LiCeClF₄ (space group C2/m, No. 12); r²SCAN; average Bader charge of Li: 0.92 e; average Bader charge of Ce: 2.58 e; average Bader charge of Cl: -0.57 e; average Bader charge of F: -0.73 e
KCrP2O5S2 (space group C2); r²SCAN; average Bader charge of K: 0.87 e; average Bader charge of Cr: 1.77 e; average Bader charge of P: 3.43 e; average Bader charge of O: -1.51 e; average Bader charge of S: -0.98 e